{"formula": "monoclinic Ba₃IrO₆", "sg": "C2/m, monoclinic", "case": "-1.2% (010) biaxial strain", "xc": "DFT-PBEsol", "maximum atom-resolved spin moment [μ_B]": 1.504, "total energy per atom referenced to zero strain [meV per atom]": 2.600, "half-trace of the in-plane stress tensor (compression negative) [GPa]": -1.974}
{"formula": "monoclinic Lu₂ScAlO₆", "sg": "C2/m, monoclinic", "xc": "DFT-PBEsol", "bulk modulus B [GPa]": 183}